DFT results

[r²SCAN+rVV10] Ru(0001)-(2×2) with 0.25 ML of O in hcp sites, N atom (bonded to 2 C) of intact adsorbed 1,2,4-triazole, coverage 0.99 per nm²: shortest N–C bond = 1.32 Å, maximum N–C bond length = 1.34 Å, vertical distance above the highest heavy atom of the adsorbate-free surface = 3.1 Å
[r²SCAN+rVV10] bare anatase TiO2(101), N atom (in C2H6N; bonded to 2 C, and to Ti of the surface) of the adsorbed product of the step Hf(NMe2)4 → Hf(NMe2)3* + NMe2*, coverage 0.86 per nm² (remark: the product may have lower forms): shortest N–C bond = 1.45 Å, maximum N–C bond length = 1.46 Å, N–Ti bond length to the surface = 1.95 Å, vertical distance above the highest heavy atom of the adsorbate-free surface = 1.4 Å
[r²SCAN+rVV10] (101) face of alpha-cristobalite SiO2 carrying 4.9 hydroxyls per square nanometre as single silanols, N atom (in C7H20HfN3; bonded to 2 C and Hf; one of 2 alike) of the adsorbed product of the step O-Hf(NEtMe)3* + MeNH2 → O-Hf(NHMe)(NEtMe)2* + HNEtMe (earlier: Hf(NEtMe)4 binds at O-H and loses NEtMe as HNEtMe), coverage 0.61 per nm² (remark: the product may have lower forms): shortest N–C bond = 1.45 Å, maximum N–C bond length = 1.46 Å, r(N-Hf) = 2.02 Å, vertical distance above the highest heavy atom of the adsorbate-free surface = 2.6 Å
[r²SCAN+rVV10] amorphous HfO2 with 6.7 OH per nm², N atom (bonded to 3 C; one of 2 alike) of intact adsorbed 1,3-dimethylimidazol-2-ylidene, coverage 0.84 per nm² (remark: one small patch, and a learned potential made the glass): shortest N–C bond = 1.36 Å, maximum N–C bond length = 1.45 Å, vertical distance above the highest heavy atom of the adsorbate-free surface = -0.1 Å
[r²SCAN+rVV10] clean TiN(100), N atom (bonded to 2 C, and to Ti of the surface) of intact adsorbed imidazole, coverage 0.86 per nm²: shortest N–C bond = 1.32 Å, maximum N–C bond length = 1.37 Å, N–Ti bond length to the surface = 2.25 Å, vertical distance above the highest heavy atom of the adsorbate-free surface = 2.2 Å
[r²SCAN+rVV10] gaseous (cyclopentadienyl)tris(dimethylamido)titanium (TiCp(NMe2)3), N atom (bonded to 2 C and Ti; one of 3 alike), isolated molecule: shortest N–C bond = 1.44 Å, maximum N–C bond length = 1.45 Å, r(N-Ti) = 1.93 Å
[r²SCAN+rVV10] ZrO2(-111) (monoclinic, clean surface), N atom (in C9H24HfN3; bonded to 2 C and Hf) of the adsorbed product of the step Hf(NEtMe)4 → Hf(NEtMe)3* + NEtMe*, coverage 0.75 per nm² (remark: the product may have lower forms): shortest N–C bond = 1.45 Å, maximum N–C bond length = 1.46 Å, r(N-Hf) = 2.04 Å, vertical distance above the highest heavy atom of the adsorbate-free surface = 2.5 Å
[r²SCAN+rVV10] zinc-blende ZnS(110), with one H2S for each top Zn, a third of them split into SH and H, N atom (in C6H18HfN3; bonded to 2 C and Hf; one of 3 alike) of the adsorbed product of the step S-H* + Hf(NMe2)4 → S-Hf(NMe2)3* + HNMe2, coverage 0.82 per nm² (remark: the surface is metastable, as it has a lower form; the product may have lower forms): shortest N–C bond = 1.45 Å, maximum N–C bond length = 1.46 Å, r(N-Hf) = 2.04 Å, vertical distance above the highest heavy atom of the adsorbate-free surface = 2.6 Å
[r²SCAN+rVV10] uncovered (111) face of CoSi2 with a terminal silicon–cobalt–silicon trilayer, N atom (in C8H24N4Ta; bonded to 2 C and Ta, and to Si of the surface) of reacted Ta(NMe2)5 (split into C8H24N4Ta (on Co and Si) and C2H6N (on Si)), coverage 0.91 per nm² (remark: other products may be lower): shortest N–C bond = 1.47 Å, maximum N–C bond length = 1.48 Å, r(N-Ta) = 2.45 Å, N–Si bond length to the surface = 1.88 Å, vertical distance above the highest heavy atom of the adsorbate-free surface = 2.1 Å
[r²SCAN+rVV10] Mo(110) surface with a 1/2 ML (2×1) oxygen overlayer in threefold sites, N atom (bonded to 2 C, and to 2 Mo of the surface) of intact adsorbed imidazole, coverage 0.89 per nm² (remark: at best metastable, as a reacted form is lower): shortest N–C bond = 1.34 Å, maximum N–C bond length = 1.39 Å, shortest N–Mo bond length to the surface = 2.30 Å, longest adsorbate–surface N–Mo bond = 2.50 Å, vertical distance above the highest heavy atom of the adsorbate-free surface = 1.0 Å
[r²SCAN+rVV10] a-Si3N4 with 4.3 NH2/nm² and 4.3 NH/nm², N atom (bonded to 2 C and Sn; one of 3 alike) of intact adsorbed Sn(NMe2)4, coverage 0.86 per nm² (remark: one small patch, and a learned potential made the glass; the surface is metastable, as it has a lower form; partly dissociated, with a bond stretched by over 18%; a bond of the surface opens): shortest N–C bond = 1.44 Å, maximum N–C bond length = 1.45 Å, r(N-Sn) = 2.06 Å, vertical distance above the highest heavy atom of the adsorbate-free surface = 3.1 Å
[r²SCAN+rVV10] hydroxylated α-Al2O3(0001) slab carrying 15.3 bridging OH groups per square nanometer of surface, N atom (bonded to 2 C and Zr) of intact adsorbed Zr(NMe2)4, coverage 0.73 per nm²: shortest N–C bond = 1.44 Å, maximum N–C bond length = 1.45 Å, r(N-Zr) = 2.09 Å, vertical distance above the highest heavy atom of the adsorbate-free surface = 4.7 Å
[r²SCAN+rVV10] Rh(111) (clean surface), N atom (in C8H24N4Ta; bonded to 2 C and Ta, and to Rh of the surface; one of 2 alike) of reacted Ta(NMe2)5 (split into C8H24N4Ta (on Rh) and C2H6N (on Rh)), coverage 1.01 per nm² (remark: other products may be lower): shortest N–C bond = 1.46 Å, maximum N–C bond length = 1.47 Å, r(N-Ta) = 2.34 Å, N–Rh bond length to the surface = 2.09 Å, vertical distance above the highest heavy atom of the adsorbate-free surface = 2.3 Å
[r²SCAN+rVV10] bare amorphous InGaZnO4 substrate, N atom (bonded to 2 C and Zr, and to Ga of the surface) of intact adsorbed Zr(NMe2)4, coverage 0.86 per nm² (remark: one small patch, and a learned potential made the glass; partly dissociated, with a bond stretched by over 18%): shortest N–C bond = 1.47 Å, maximum N–C bond length = 1.48 Å, r(N-Zr) = 2.32 Å, N–Ga bond length to the surface = 2.04 Å, vertical distance above the highest heavy atom of the adsorbate-free surface = 0.0 Å
[r²SCAN+rVV10] hydroxylated wurtzite ZnO(0001), with 5.6 bridging OH per nm², N atom (in C6H18N3Zr; bonded to 2 C and Zr) of the adsorbed product of the step O-H* + Zr(NMe2)4 → O-Zr(NMe2)3* + HNMe2, coverage 0.92 per nm² (remark: the slab has an unscreened polarization field; the product may have lower forms): shortest N–C bond = 1.44 Å, maximum N–C bond length = 1.45 Å, r(N-Zr) = 2.06 Å, vertical distance above the highest heavy atom of the adsorbate-free surface = 3.4 Å
[r²SCAN+rVV10] gaseous ethyldimethylamine (NEtMe2), N atom (bonded to 3 C), isolated molecule: shortest N–C bond = 1.45 Å, maximum N–C bond length = 1.46 Å
[r²SCAN+rVV10] clean RuAl(110), N atom (bonded to 2 C and Hf) of intact adsorbed HfCp(NMe2)3, coverage 1.00 per nm² (remark: partly dissociated, with a bond stretched by over 18%; at best metastable, as a reacted form is lower): shortest N–C bond = 1.44 Å, maximum N–C bond length = 1.45 Å, r(N-Hf) = 2.09 Å, vertical distance above the highest heavy atom of the adsorbate-free surface = 4.6 Å
[r²SCAN+rVV10] Si(100)-(2×1), with one H on each dimer atom, N atom (in C6H18N3Ti; bonded to 2 C and Ti; one of 3 alike) of the adsorbed product of the step Si-H* + Ti(NMe2)4 → Si-Ti(NMe2)3* + HNMe2, coverage 0.85 per nm² (remark: the product may have lower forms): shortest N–C bond = 1.44 Å, maximum N–C bond length = 1.45 Å, r(N-Ti) = 1.88 Å, vertical distance above the highest heavy atom of the adsorbate-free surface = 3.3 Å
[r²SCAN+rVV10] Si0.5Ge0.5(100)-(2×1), with one H on each dimer atom, N atom (in C6H18N3Zr; bonded to 2 C and Zr; one of 3 alike) of the adsorbed product of the step Si-H* + Zr(NMe2)4 → Si-Zr(NMe2)3* + HNMe2, coverage 0.82 per nm² (remark: one random arrangement of the alloy; the product may have lower forms): shortest N–C bond = 1.44 Å, maximum N–C bond length = 1.45 Å, r(N-Zr) = 2.02 Å, vertical distance above the highest heavy atom of the adsorbate-free surface = 3.1 Å
[r²SCAN+rVV10] Ir(111) (clean surface), N atom (bonded to 2 C and Sn; one of 2 alike) of intact adsorbed Sn(NMe2)4, coverage 0.98 per nm² (remark: partly dissociated, with a bond stretched by over 18%; at best metastable, as a reacted form is lower): shortest N–C bond = 1.44 Å, maximum N–C bond length = 1.45 Å, r(N-Sn) = 2.08 Å, vertical distance above the highest heavy atom of the adsorbate-free surface = 3.8 Å